With r²SCAN+rVV10, we obtain for VHSeS (R3m) an effective mass of holes in the a–b plane of 1.7 m_0 and a c-axis hole mass mh,c of 0.95 m_0. With r²SCAN+rVV10, we obtain for AgUSe₃ (R-3) an effective mass of holes in the a–b plane of 2.0 m_0 and a c-axis hole mass mh,c of 1.3 m_0. Calculations on KNd(CO3)2 (Pmn21) with r2SCAN yield an effective mass of holes in the b direction of 1.8 m_0. Calculations on Ag3BrCl2 (Cc) with r²SCAN+rVV10 yield a mh at 5° to the (100) plane normal of 2.0 m_0, an effective mass of holes in the b direction of 2.6 m_0 and a hole band mass in a direction inclined at 5° to [001] of 4.9 m_0. Calculations on C₆H₄CuN₄O₂ (P2₁2₁2₁) with r²SCAN+rVV10 yield a m*h,a of 5.2 m_0 and an effective mass of holes in the b direction of 37 m_0. With r²SCAN+rVV10, we obtain for Ba₂ZnHfS₅ (Cmc2₁) a m*h,a of 0.82 m_0, a c-axis hole mass mh,c of 1.5 m_0 and an effective mass of holes in the b direction of 2.4 m_0. Calculations on NaCuTe (P4/nmm) with r2SCAN yield an effective mass of holes in the a–b plane of 0.39 m_0 and a c-axis hole mass mh,c of 1.6 m_0. Calculations on CsVI3 (P63/mmc) with r²SCAN+U+rVV10 yield an effective mass of holes in the a–b plane of 7.1 m_0 and a c-axis hole mass mh,c of 2.6 m_0. Calculations on CsAgTe (P-6m2) with r²SCAN+rVV10 yield an effective mass of holes in the a–b plane of 0.28 m_0 and a c-axis hole mass mh,c of 6.6 m_0. With r²SCAN+rVV10, we obtain for BiSbSe₃ (Pnma) a m*h,a of 0.78 m_0, a c-axis hole mass mh,c of 0.81 m_0 and an effective mass of holes in the b direction of 0.99 m_0. With r²SCAN+rVV10, we obtain for IrSe₂F (P3m1) an effective mass of holes in the a–b plane of 1.2 m_0 and a c-axis hole mass mh,c of 2.0 m_0. With r2SCAN, we obtain for CaGeO₂(OH)₂ (Cc) a c-axis hole mass mh,c of 1.2 m_0 and an effective hole mass mh along the reciprocal axis a* of 16 m_0. Calculations on La₅As₂O₁₀Br (C2/m) with r2SCAN yield a hole effective mass mh* at 16° to the [10−1] axis of 4.9 m_0, a hole effective mass mh* at 4° to the [101] axis of 10 m_0 and an effective mass of holes in the b direction of 12 m_0. Calculations on La₃AsTe₆ (Cmc2₁) with r²SCAN+rVV10 yield a c-axis hole mass mh,c of 1.4 m_0, a m*h,a of 4.1 m_0 and an effective mass of holes in the b direction of 5.6 m_0. With r2SCAN, we obtain for La3BiO7 (Cmcm) a m*h,a of 1.3 m_0, an effective mass of holes in the b direction of 3.4 m_0 and a c-axis hole mass mh,c of 7.5 m_0. With r²SCAN+rVV10, we obtain for Ca5TeSe4 (I4/m) an effective mass of holes in the a–b plane of 0.69 m_0 and a c-axis hole mass mh,c of 0.83 m_0. Calculations on titanium(IV) fluoride (TiF₄) (Pnma) with r²SCAN+rVV10 yield a m*h,a of 25 m_0. With r2SCAN, we obtain for TbYO₂Te (P2₁/m) an effective mass of holes in the b direction of 0.22 m_0, an effective mass of holes at 8° to the ab-plane normal of 2.1 m_0 and a valence-band hole effective mass at an angle of 8° to a of 10 m_0. With r²SCAN+rVV10, we obtain for K₃CeNp₂Te₆ (C2/m) a valence-band hole effective mass at an angle of 3° to a of 4.6 m_0, an effective mass of holes in the b direction of 11 m_0 and an effective mass of holes at 3° to the ab-plane normal of 41 m_0. Calculations on C₁₄H₁₂CdN₈S₂ (P-1) with r²SCAN+rVV10 yield a valence-band hole effective mass at an angle of 4° to a of 19 m_0. With r2SCAN, we obtain for AgCuF₃ (I4/mmm) an effective mass of holes in the a–b plane of 0.99 m_0. Calculations on CsLa₃CBr₆ (C2/m) with r²SCAN+rVV10 yield a valence-band hole effective mass at an angle of 21° to a of 0.29 m_0 and an effective mass of holes at 21° to the ab-plane normal of 0.43 m_0. With r²SCAN+rVV10, we obtain for Er₂H₂I₃Cl (P3m1) an effective mass of holes in the a–b plane of 1.0 m_0 and a c-axis hole mass mh,c of 3.1 m_0. Calculations on Cd₃PI₂Br (Pm) with r²SCAN+rVV10 yield an effective mass of holes in the b direction of 0.23 m_0, a c-axis hole mass mh,c of 1.9 m_0 and a m*h,a of 4.2 m_0. With r2SCAN, we obtain for Na₂TiSi₄O₁₁·2H₂O (P42₁2) an effective mass of holes in the a–b plane of 13 m_0 and a c-axis hole mass mh,c of 6.7 m_0. Calculations on Tl₂ZnSnBr₆ (R-3) with r²SCAN+rVV10 yield an effective mass of holes in the a–b plane of 0.77 m_0 and a c-axis hole mass mh,c of 0.98 m_0. Calculations on Ba₅Gd₈Co₄O₂₁ (I4/m) with r²SCAN+U yield an effective mass of holes in the a–b plane of 45 m_0 and a c-axis hole mass mh,c of 4.0 m_0. Calculations on AgHg₂RhF₈ (P2/m) with r²SCAN+rVV10 yield an effective mass of holes in the b direction of 1.8 m_0, a hole band mass in a direction inclined at 6° to [001] of 4.5 m_0 and a mh at 6° to the (100) plane normal of 24 m_0. With r2SCAN, we obtain for Gd₃Y₅O₁₂ (P1) a hole effective mass mh* at 11° to the [1−1−1] axis of 4.7 m_0, a hole effective mass mh* at 18° to the [101] axis of 5.7 m_0 and a hole effective mass mh* at 6° to the [110] axis of 14 m_0. With r2SCAN, we obtain for zinc titanium nitride (ZnTiN₂) (P3m1) an effective mass of holes in the a–b plane of 0.38 m_0 and a c-axis hole mass mh,c of 1.9 m_0. With r²SCAN+rVV10, we obtain for C26H24CdF2N8O10 (P-1) an effective mass of holes in the [01−1] direction of 2.8 m_0 and a valence-band hole effective mass at an angle of 12° to a of 8.1 m_0. With r2SCAN, we obtain for tricalcium disilicate (Ca₃Si₂O₇) (P2₁/c) a hole band mass in a direction inclined at 5° to [001] of 2.5 m_0, an effective mass of holes in the b direction of 2.8 m_0 and a mh at 5° to the (100) plane normal of 11 m_0.